First-principles data

With HISS, we obtain for H interstitial in amorphous In-Al-O (In:Al = 2:1) (averaged across sites) (remark: a learned potential made the glass; not checked against measurements; some of its traps are shallow in r2SCAN, and may ionise in a larger cell) a (+/-) level's depth below the conduction band minimum of -0.24 eV and an EC − ε(+1/-1) after any downhill hop in each charge state of -0.24 eV. Calculations on Ga on Ta's site in Aurivillius-phase SrBi2Ta2O9 (Cmc21) with DD-RSH-CAM yield a (2+/+) level's depth below the conduction band minimum of 3.67 eV and a (+/2-) level's depth below the conduction band minimum of 2.89 eV. With hybrid DFT (HSE06), we obtain for H in an interstitial position in ferroelectric NbLiO3 (No. 161) (remark: a lower state may be missing; the carriers may be the host's own; a charge may not be stable; the host's gap is unsure; not checked against measurements) a (0/-) level's depth below the conduction band minimum of 0.34 eV. Calculations on interstitial hydrogen in amorphous indium aluminum zinc oxide (In:Al:Zn = 3:1:2) (mean of the samples) with HISS (remark: a learned potential made the glass; not checked against measurements) yield a thermodynamic transition level (+1/-1) below EC (most favorable site per charge state, only hydride configurations at q = -1) of -0.57 eV. Calculations on Cl on O's site in amorphous Ga-Zn oxide (Ga:Zn = 1:5) (at an O site originally bonded to Zn at 1.82 Å, Zn at 2.05 Å, Zn at 2.12 Å, Zn at 2.18 Å) with DFT (r2SCAN) (remark: a learned potential made the glass; not checked against measurements; one site in one model; one of its charges may have a lower form; includes a lasting rearrangement of the glass; in a larger cell the conduction band may take its electrons) yield a (+/-) level's depth below the conduction band minimum of -0.89 eV. Calculations on one N atom replacing one O atom in amorphous In-Ga-Zn oxide (In:Ga:Zn atomic ratio 1:4:1) (at the position of a host O atom formerly bound to Ga (1.85 Å), Ga (1.91 Å) and Ga (2.01 Å)) with HISS (remark: a learned potential made the glass; not checked against measurements, and a related check on crystals missed; a single hole may be bound too weakly; one site in one model; includes a lasting rearrangement of the glass) yield a (0/-) level's depth below the conduction band minimum of 1.58 eV and an acceptor ionization energy (0/-) of 2.05 eV. Calculations on N on O's site in amorphous Ga-Zn oxide (Ga:Zn = 2:1) (at an O site originally bonded to Ga at 1.80 Å, Ga at 1.84 Å, Zn at 2.13 Å) with HSE06 (relaxed in HSE06) (remark: a learned potential made the glass; not checked against measurements, and a related check on crystals missed; one site in one model; includes a lasting rearrangement of the glass) yield a donor ionization energy (+/0) of 1.39 eV, a (0/-) level's depth below the conduction band minimum of 1.36 eV, a (+/0) level relative to the valence band maximum of 1.44 eV and an acceptor ionization energy (0/-) of 1.47 eV. With hybrid DFT (HSE06), we obtain for F-doped amorphous In-Zn-O (one F_O, In:Zn = 1:3) (on a fourfold-coordinated O site with Zn (1.99, 2.02 Å) and In (2.13, 2.30 Å) neighbors in the defect-free host) (remark: a learned potential made the glass; not checked against measurements; one site in one model; one of its charges may have a lower form; includes a lasting rearrangement of the glass) a (+/-) level's depth below the conduction band minimum of -1.11 eV. With DD-PBE0, we obtain for interstitial oxygen in amorphous indium gallium zinc oxide (In:Ga:Zn = 1:2:1) (site hosting a peroxide anion at net defect charge 0, cation–O distances 1.87 Å (Ga) and 2.22 Å (Zn) for one atom, 1.96 Å (Zn) and 2.15 Å (In) for the other) (remark: a learned potential made the glass; not checked against measurements, and a related check on crystals missed; one site in one model; includes a lasting rearrangement of the glass) a (0/2-) level's depth below the conduction band minimum of 1.63 eV. With hybrid DFT (HSE06), we obtain for an H at an O vacancy site in amorphous In Ge oxide with In and Ge in the atomic ratio 5:1 (average of 7 sites, each coordinated by 4 In) (remark: a learned potential made the glass; not checked against measurements; the RPA puts such levels lower in energy; some of its traps are shallow in r2SCAN, and may ionise in a larger cell) a (+/-) level's depth below the conduction band minimum of -1.02 eV and an EC − ε(+1/-1) after any downhill hop in each charge state of -1.19 eV. Calculations on interstitial O in amorphous In-Ga oxide (In:Ga = 3:1) (at a site where it rests at charge 0 as a peroxide ion, with O bonded to In at 2.11 Å, In at 2.13 Å, and O bonded to In at 2.12 Å, Ga at 2.14 Å) with HISS (remark: a learned potential made the glass; not checked against measurements, and a related check on crystals missed; a single hole may be bound too weakly; one site in one model; includes a lasting rearrangement of the glass) yield a (0/-) level's depth below the conduction band minimum of 1.05 eV, a (-/2-) level's depth below the conduction band minimum of 1.58 eV, an acceptor ionization energy (0/-) of 2.14 eV and a (-/2-) level relative to the valence band maximum of 1.61 eV. With HSE06 (relaxed in HSE06), we obtain for interstitial H in amorphous In-Si oxide (In:Si = 14:1) (mean over samples) (remark: a learned potential made the glass; not checked against measurements; the RPA puts such levels lower in energy) a thermodynamic transition level (+1/-1) below EC (most favorable site per charge state, only hydride configurations at q = -1) of -1.31 eV. With HISS, we obtain for one H atom captured in an O vacancy in a-InSnZnO_x (In:Sn:Zn = 4:1:1) (averaged across sites) (remark: a learned potential made the glass; not checked against measurements; some of its traps are shallow in r2SCAN, and may ionise in a larger cell; leaves out sites that trap nothing; at some sites another trap is over 1 eV lower) a (+/-) level's depth below the conduction band minimum of -0.84 eV and an EC − ε(+1/-1) after any downhill hop in each charge state of -1.01 eV. Calculations on H interstitial in amorphous In-Hf-O (In:Hf = 5:1) (sample #4, 155 atoms) with DD-PBE0 (remark: a learned potential made the glass; not checked against measurements) yield a thermodynamic transition level (+1/-1) below EC (most favorable site per charge state, only hydride configurations at q = -1) of -0.68 eV and an Ec − E(+1/-1), lowest-energy site for each charge state of 0.11 eV. With hybrid DFT (HSE06), we obtain for an H at an O vacancy site in amorphous In W oxide with In and W in the atomic ratio 5:1 (average of 3 sites, each coordinated by 2 In) (remark: a learned potential made the glass; not checked against measurements; the RPA puts such levels lower in energy; single trapped electrons weren't searched, and may be lower in hybrids; some of its traps are shallow in r2SCAN, and may ionise in a larger cell) a (+/-) level's depth below the conduction band minimum of -0.56 eV and an EC − ε(+1/-1) after any downhill hop in each charge state of -0.63 eV. With DD-PBE0, we obtain for interstitial O in a-InGaZnO4 at a reduced density of 5.53 g/cm³ (at a site where it rests at charge 0 as a peroxide ion, with O bonded to Zn at 2.00 Å, In at 2.16 Å, and O bonded to Zn at 2.06 Å, Zn at 2.11 Å, In at 2.28 Å) (remark: a learned potential made the glass; not checked against measurements, and a related check on crystals missed; a single hole may be bound too weakly; one site in one model) a (0/-) level's depth below the conduction band minimum of 0.93 eV and an acceptor ionization energy (0/-) of 2.74 eV. Calculations on H interstitial in amorphous Sn-Zn-O (Sn:Zn = 1:2) (sample #5, 154 atoms) with HSE06 (relaxed in HSE06) (remark: a learned potential made the glass; not checked against measurements; the RPA puts such levels lower in energy) yield a thermodynamic transition level (+1/-1) below EC (most favorable site per charge state, only hydride configurations at q = -1) of -0.70 eV and an Ec − E(+1/-1), lowest-energy site for each charge state of -0.04 eV. With hybrid DFT (HSE06), we obtain for Cr in an interstitial position in trigonal Te (No. 152) (remark: an unsure finite-size correction; a lower state may be missing; spin-orbit coupling matters here, and is left out; less sure for a partly filled d or f shell; a charge may not be stable; this method missed its lab check) a (2+/+) level's depth below the conduction band minimum of 0.46 eV. Calculations on C in an interstitial position in 2H-MoSe2 with DD-RSH-CAM (remark: a lower state may be missing; a charge may not be stable; this method missed its lab check) yield a (-/2-) level's depth below the conduction band minimum of 0.39 eV. With hybrid DFT (HSE06), we obtain for chlorine substituting for oxygen in amorphous Ga2O3 (at the position of a host O atom formerly bound to Ga (1.90 Å), Ga (1.90 Å) and Ga (1.98 Å)) (remark: a learned potential made the glass; not checked against measurements; one site in one model; one of its charges may have a lower form) a (+/-) level's depth below the conduction band minimum of -0.26 eV. Calculations on molybdenum on the nitrogen site in freestanding monolayer h-BN with rev-vdW-DF2 (remark: the conduction band edge is a weakly bound state; such values missed their lab check) yield a donor ionization energy (+/0) of 4.17 eV and a (0/-) level's depth below the conduction band minimum of 1.02 eV. Calculations on interstitial hydrogen in amorphous indium tin zinc oxide (In:Sn:Zn = 1:1:1) (sample #3, 150 atoms) with DFT (r2SCAN) (remark: a learned potential made the glass; not checked against measurements; the RPA puts such levels lower in energy) yield a thermodynamic transition level (+1/-1) below EC (most favorable site per charge state, only hydride configurations at q = -1) of -1.21 eV. Calculations on interstitial B in ferroelectric LiTaO3 (R3c) with DD-RSH-CAM (remark: a lower state may be missing; this method missed its lab check) yield a (+/-) level's depth below the conduction band minimum of 0.62 eV. Calculations on interstitial O in amorphous In-Ga-Zn oxide (In:Ga:Zn = 5:1:6) (at a site where it rests at charge 0 as a peroxide ion, with O bonded to Ga at 1.88 Å, In at 2.37 Å, and O bonded to Zn at 2.01 Å, Zn at 2.12 Å, In at 2.36 Å) with hybrid DFT (HSE06) (remark: a learned potential made the glass; not checked against measurements, and a related check on crystals missed; a single hole may be bound too weakly; one site in one model; includes a lasting rearrangement of the glass) yield a (-/2-) level's depth below the conduction band minimum of 0.87 eV.